{"compound": "ZnAl2GeN4", "space_group": "I-42m, tetragonal", "method": "r2SCAN's bands fitted to HSE06's (with spin-orbit coupling)", "E_g of the adopted band structure in HSE06 with spin-orbit interaction [eV]": 4.24}